With HSE06 multiphonon capture (equal parabolas, linear coupling) plus radiative capture, we obtain for arsenic in Al₂Ga₃₄N₃₆ a log10 of the hole capture coefficient of -7.01 cm³/s.

Calculations on zinc in Al₈Ga₂₈N₃₆ with VASP (PBE+U) yield a log10 of the hole capture coefficient of -4.84 cm³/s, a luminescence energy of 2.71 eV and a radiative electron capture coefficient of 0.611 10⁻¹³ cm³/s.

Calculations on Cd in Ga32In4N36 with VASP (PBE+U) yield a log10 of the hole capture coefficient of -5.65 cm³/s and a luminescence energy of 1.95 eV.